{"formula": "CoSi2", "sg": "Fm-3m", "case": "cleavage through a sheet of S on Si sites in the (111) plane, fluorite-type structure, 2.05 S per nm² or 1 per 4 primitive cells of the plane, neutral cell, cut between atomic planes 1.53 Å apart, with Si outermost on both sides", "xc": "r2SCAN", "remark": "not checked against measurements", "change in the relaxed work of separation per S atom (its segregation energy from the crystal to the new surface, negative if it embrittles) [eV]": -1.87, "relative change in the relaxed work of separation (from the pure crystal's) [%]": -18.3, "relaxed work of separation (both faces together) [J/m²]": 2.74}